Computed values

crystal, space group, case, method, remark, quadrupole coupling eQVzz/h of ⁶⁷Zn [MHz], net spin on the atom (in its Voronoi cell) [electrons]
wurtzite ZnO, P63mc, "Cu on Zn's site next to a vacancy of O, charge 0, spin 1/2, about Cs symmetry, nucleus: Zn with 4 O at 1.96 to 2.00 Å, 3.19 Å from the atom with the most spin", PBEsol on HSE06 geometries, this charge is never the stable one; not a gapped ground state in this method, 3.31, 0.005
hafnon (hafnium orthosilicate), -, "point defect Zn_Hf, charge -1, spin 1/2, about Cs symmetry, nucleus: Zn with 6 O at 2.06 to 2.26 Å, part of the defect, 2.7 Å from the atom with the most spin", DD-PBE0 on HSE06 geometries, this charge is never the stable one, 16.0, 0.001